Simulation summary

| compound | symmetry | case | theory | remark | result |
|---|---|---|---|---|---|
| HgCdTe2 | Pmn21 | Cd on Hg's site, in the growth that favours it most | r²SCAN+rVV10 with HSE06 band edges | - | formation energy E<sub>f</sub> of the defect with charge 0 for a Fermi level at the top of the valence band -0.01 eV |
| Ca<sub>3</sub>Cu<sub>2</sub>Zn<sub>2</sub>As<sub>4</sub> | No. 164 | antisite calcium on the zinc sublattice, Δμ at the growth limit of lowest defect ΔH<sub>f</sub> | r²SCAN with HSE06 band edges | - | formation energy E<sub>f</sub> of the defect with charge 0 for a Fermi level at the top of the valence band 1.07 eV |
| Cs<sub>3</sub>AsS<sub>4</sub> (cesium tetrathioarsenate) | No. 62 | substitutional nitrogen on the sulfur site, growth environment most conducive to this defect, lattice site 4c (0.21, 0.25, 0.75) | r²SCAN+rVV10 with HSE06 band edges | - | formation energy E<sub>f</sub> of the defect with charge +2 for a Fermi level at the top of the valence band 1.72 eV; formation energy E<sub>f</sub> of the defect with charge +1 for a Fermi level at the top of the valence band 1.96 eV; formation energy E<sub>f</sub> of the defect with charge 0 for a Fermi level at the top of the valence band 3.06 eV; formation energy E<sub>f</sub> of the defect with charge -1 for a Fermi level at the top of the valence band 5.12 eV |
| SrLaAgSe<sub>2</sub>S | No. 63 | substitutional fluorine on the sulfur site, Δμ at the growth limit of lowest defect ΔH<sub>f</sub> | r²SCAN+rVV10 with HSE06 band edges | further charges may be stable | formation energy E<sub>f</sub> of the defect with charge +1 for a Fermi level at the top of the valence band 1.10 eV; formation energy E<sub>f</sub> of the defect with charge -1 for a Fermi level at the top of the valence band 4.57 eV |
| Zn<sub>2</sub>BeO<sub>3</sub> | No. 44 | zinc-site vacancy, Δμ at the growth limit of lowest defect ΔH<sub>f</sub> | r²SCAN with HSE06 band edges | - | formation energy E<sub>f</sub> of the defect with charge +2 for a Fermi level at the top of the valence band 3.01 eV; formation energy E<sub>f</sub> of the defect with charge -1 for a Fermi level at the top of the valence band 4.80 eV; formation energy E<sub>f</sub> of the defect with charge -2 for a Fermi level at the top of the valence band 6.56 eV |
| Sr<sub>4</sub>As<sub>2</sub>O | No. 139 | substitutional sulfur on the arsenic site, Δμ at the growth limit of lowest defect ΔH<sub>f</sub> | r²SCAN+rVV10 with HSE06 band edges | - | formation energy E<sub>f</sub> of the defect with charge +1 for a Fermi level at the top of the valence band -0.87 eV; formation energy E<sub>f</sub> of the defect with charge 0 for a Fermi level at the top of the valence band 0.96 eV |
| Ag<sub>2</sub>SnSeS<sub>2</sub> | No. 36 | substitutional antimony on the tin site, Δμ at the growth limit of lowest defect ΔH<sub>f</sub> | r²SCAN+rVV10 with HSE06 band edges | - | formation energy E<sub>f</sub> of the defect with charge +1 for a Fermi level at the top of the valence band 0.11 eV; formation energy E<sub>f</sub> of the defect with charge 0 for a Fermi level at the top of the valence band 0.64 eV; formation energy E<sub>f</sub> of the defect with charge -1 for a Fermi level at the top of the valence band 1.19 eV |
| In6Se7 | P21/m | O on Se's site, site 2e at 0.16 0.25 0.49, in the growth that favours it most | r²SCAN+rVV10 with HSE06 band edges | - | formation energy E<sub>f</sub> of the defect with charge 0 for a Fermi level at the top of the valence band 0.96 eV |
| Zn2TeSe | Cm | interstitial H, in the growth that favours it most | r²SCAN+rVV10 with HSE06 band edges | - | formation energy E<sub>f</sub> of the defect with charge +1 for a Fermi level at the top of the valence band 1.23 eV; formation energy E<sub>f</sub> of the defect with charge 0 for a Fermi level at the top of the valence band 2.72 eV; formation energy E<sub>f</sub> of the defect with charge -1 for a Fermi level at the top of the valence band 3.35 eV |
| ordered Sn<sub>0.5</sub>Ge<sub>0.5</sub>O<sub>2</sub> | No. 109 | antisite germanium on the tin sublattice, Δμ at the growth limit of lowest defect ΔH<sub>f</sub> | r²SCAN with HSE06 band edges | - | formation energy E<sub>f</sub> of the defect with charge +2 for a Fermi level at the top of the valence band 0.45 eV; formation energy E<sub>f</sub> of the defect with charge +1 for a Fermi level at the top of the valence band -0.45 eV; formation energy E<sub>f</sub> of the defect with charge 0 for a Fermi level at the top of the valence band -0.07 eV |
| ordered In<sub>0.5</sub>Al<sub>0.5</sub>N | No. 26 | substitutional praseodymium on the indium site, equilibrated with the crystal's decomposition phases | r²SCAN with HSE06 band edges | - | formation energy E<sub>f</sub> of the defect with charge +1 for a Fermi level at the top of the valence band 1.00 eV; formation energy E<sub>f</sub> of the defect with charge 0 for a Fermi level at the top of the valence band 1.16 eV |
| LiNb6Cl19 | Pmma | Li vacancy, in the growth that favours it most | r²SCAN+rVV10 with HSE06 band edges | - | formation energy E<sub>f</sub> of the defect with charge 0 for a Fermi level at the top of the valence band 1.05 eV; formation energy E<sub>f</sub> of the defect with charge -1 for a Fermi level at the top of the valence band 1.30 eV |